Task: estimate the HSE06 on r²SCAN geometries result for an O atom (bonded to 2 In and 1 Zn; to 2 In and 2 Zn without the defect; 3.39 Å from the defect) at an O vacancy holding one H (charge -1; as H on metal; the missing O was bonded to 2 In and 1 Zn; nearest metals In at 1.9 Å, Zn at 2.1 Å, In at 2.2 Å, In at 3.2 Å and Zn at 3.6 Å) in amorphous In-Zn oxide (In:Zn = 1:1) (remark: such values missed their lab check; a learned potential made the glass; the structure isn't a minimum in HSE06; it may ionize in a larger cell; metals trap two of the electrons, and in HSE06 such forms are almost never as stable as charge +1).
Answer: ¹⁷O quadrupole coupling constant (C_Q) -2.12 MHz

Q: What does hybrid DFT (HSE06) give for a vacancy on the O sublattice next to a vacancy on the Hf sublattice in zircon-type hafnium silicate (energetically preferred configuration in each charge state) (remark: the supercell may bias an open shell's anisotropy; not checked against measurements)?
A: The lowest of the three principal elastic dipole components, charge -3, Fermi level pinned to the VBM (positive = lattice dilation) is 8.7 eV, the middle eigenvalue of the elastic dipole tensor, charge state -3, E_F at the valence band maximum (positive for lattice expansion) is 12.3 eV and the highest principal component of the elastic dipole tensor, P_max (charge state -3, Fermi level at the valence band maximum, positive for expansion of the host) is 20.9 eV.

Task: estimate the r²SCAN+rVV10 result for charge-compensated Sr-doped tetragonal Hf₀.₅Zr₀.₅O₂ (P42/nmc) with Sr on 6.25% of cation sites and vacancies on 3.12% of O sites (fully relaxed Hf₁₅Zr₁₅Sr₂O₆₂ supercell, one special quasi-random structure) (remark: the tetragonal cell is distorted, and is tetragonal only on average).
Answer: average Born effective charge of Sr 2.60 e, average Born effective charge of Hf 5.22 e, average Born effective charge of Zr 5.33 e and average Born effective charge of O -2.64 e

Task: estimate the PBEsol on HSE06 geometries result for a vacancy on the Si sublattice in 4H-silicon carbide (No. 186) (polytype: 4H, defect charge: -1, total spin: 3/2, Si site: hexagonal, approx. defect point group: C3v).
Answer: integrated spin density summed over all C sites 2.76 electrons and integrated spin density summed over all Si sites 0.24 electrons

Q: What does DFT (r2SCAN) give for an Au-on-Si substitution in alpha-quartz silica (in the q = -1 charge state) (remark: such values missed their lab check; the frozen core may make Si's shifts 10 to 20% too large)?
A: The Si 2p E_B(defective) − E_B(pristine) in the initial-state picture for an atom 2.1 Å from the defect centre is -1.21 eV, the Si 2p E_B(defective) − E_B(pristine) in the initial-state picture for an atom 3.2 Å from the defect centre is -1.26 eV, the Si 2p E_B(defective) − E_B(pristine) in the initial-state picture for an atom 3.7 Å from the defect centre is -1.28 eV, the Si 2p E_B(defective) − E_B(pristine) in the initial-state picture for an atom 3.8 Å from the defect centre is -0.86 eV and the Si 2p E_B(defective) − E_B(pristine) in the initial-state picture for an atom 4.3 Å from the defect centre is -1.25 eV.

Q: What does HSE06+rVV10 on r²SCAN+rVV10 geometries give for Mo single atom + 2 V_Se (adjacent, both top layer) in free-standing 1H-WSe₂ monolayer (remark: the same calculation in r2SCAN+rVV10 missed its lab check)?
A: The binding strength at the deepest site, measured from the isolated atom (positive if bound) is 4.15 eV and the most favourable site energy, adatom on the perfect sheet taken as zero is -3.39 eV.

Q: What does rev-vdW-DF2//r²SCAN+rVV10 give for the reaction C4H10N* + H* → BuNH2 at a full inhibitor layer of butylamine (bound by BuNH2 + OH* → C4H10N* + H2O; 4.2 per nm²) on a-HfO₂ (6.7 OH/nm²) (simulation cell cross-section 1.19 nm²) (remark: r2SCAN+rVV10 missed its lab check on layers' densities and losses; one patch of a glass that a learned potential made)?
A: The kinetic barrier is 0.66 eV, the reaction energy excluding product desorption is 0.09 eV, the ΔE_rxn (separated products) is 0.91 eV and the ΔE_des (gaseous product) is 0.82 eV.

Task: estimate the rev-vdW-DF2 result for Mo(NH₃)I adsorbed on the Mo/N-terminated (001) surface of β-Mo₂N (remark: this method missed its lab check).
Answer: formation energy taking Mo(s), HI(g), NH₃(g) and H₂(g) as the reference states -1.85 eV

Q: What does rev-vdW-DF2 give for an ordered monolayer of the carboxylic acid C12H24O2 (R-COOH → RCOO* + ½ H2, R = undecyl) on clean Cu(111) (3.64 molecules per square nanometre, with 1 in the computational cell) (remark: this kind of calculation missed its lab check; such changes were mostly too negative)?
A: The work function change upon coating is -0.86 eV.

Task: estimate the DFT (r2SCAN) result for diffusion of the Al self-interstitial along the coincidence interface of RhAl(110) with O-terminated α-quartz SiO2(0001) (near-coincidence 10:6 cell, rotated through 0°, SiO₂ layer under 0.9% and -1.1% in-plane strain) (remark: this method missed its lab check; an idealized interface).
Answer: segregation energy relative to the same defect in bulk RhAl (negative = favourable) -10.39 eV

Task: estimate the HSE06 on r²SCAN geometries result for an O atom (bonded to 2 In and 2 Zn; 2.85 Å from the defect) at an O vacancy (charge 0; the missing O was bonded to 4 Zn; nearest metals Zn at 1.5 Å, Zn at 1.9 Å, Zn at 2.2 Å, Zn at 2.3 Å and Zn at 3.3 Å) in amorphous oxide of In and Zn in the atomic ratio 1:3 (remark: such values missed their lab check; a learned potential made the glass; includes a lasting rearrangement of the glass).
Answer: ¹⁷O quadrupole coupling constant (C_Q) -2.50 MHz

Task: estimate the DFT-PBEsol result for Co on Si's site in Mo3Si (Pm-3n) (remark: not checked against measurements; it's magnetic in only some functionals).
Answer: relative formation energy of Co (most stable site = 0) under extreme Mo-rich conditions, at which a native defect forms at no energy cost 0.00 eV, relative formation energy of Co (most stable site = 0) under extreme Si-rich conditions, at which a native defect forms at no energy cost 1.67 eV and formation energy relative to the most stable Co site, at the midpoint of the chemical potential range 0.00 eV